First-principles data

r2SCAN gives RbClF6 in R-3m (remark: doubtful: two programs disagree under PBEsol) a lattice parameter a of 7.658 Å.
r2SCAN gives MgSb2 in Pna21 a lattice parameter a of 11.19 Å, a b of 6.193 Å, a lattice constant c of 6.248 Å, a ρ_calc of 4.107 g cm⁻³, an avg. NN distance r_NN of 2.805 Å and an average distance between Sb and its 4 nearest neighbours of 2.833 Å.
r2SCAN predicts that In6P4SbAs in Cm (+3% biaxial strain in the (010) plane) has a lattice parameter a of 22.88 Å, a b of 4.200 Å, a lattice constant c of 7.633 Å, a ρ_calc of 4.847 g cm⁻³, an avg. NN distance r_NN of 2.622 Å and a distance from antimony to the closest atom in its first coordination shell of 2.765 Å.
r2SCAN gives rock-salt BaO in Fm-3m a lattice parameter a of 5.542 Å, a ρ_calc of 5.982 g cm⁻³, an avg. NN distance r_NN of 2.771 Å and an average distance between O and its 6 nearest neighbours of 2.771 Å. In the lab, BaO (Fm-3m) shows a = 5.52 Å and a density of 6.001 g/cm³ (rock salt, 296 K, X-ray density).
r2SCAN gives Ga3Al2P5 in I-4m2 a lattice parameter a of 3.865 Å, a lattice constant c of 27.30 Å, a ρ_calc of 3.405 g cm⁻³ and an avg. NN distance r_NN of 2.365 Å.
r2SCAN predicts that Cu2InGaO4 in P-6m2 has a lattice parameter a of 3.132 Å, a lattice constant c of 23.10 Å, a ρ_calc of 6.356 g cm⁻³ and an avg. NN distance r_NN of 1.902 Å.
r2SCAN gives cubic BaSi2 a lattice parameter a of 6.740 Å, a ρ_calc of 4.197 g cm⁻³, an avg. NN distance r_NN of 2.766 Å and an average distance between Ba and its 8 nearest neighbours of 3.402 Å. In the lab, it shows a = 6.715 Å (SrSi2 type). In the lab, BaSi2 (orthorhombic BaSi2 type, Pnma) shows a density of 3.68 g/cm³.
r2SCAN predicts that MgSnBr6 in R-3 (+3% biaxial strain in the (0001) plane) has a lattice parameter a of 6.849 Å, a lattice constant c of 17.77 Å, a ρ_calc of 4.296 g cm⁻³, an avg. NN distance r_NN of 2.657 Å, a distance from tin to the closest atom in its first coordination shell of 2.649 Å and a d_max from Sn to its first coordination shell of 2.649 Å.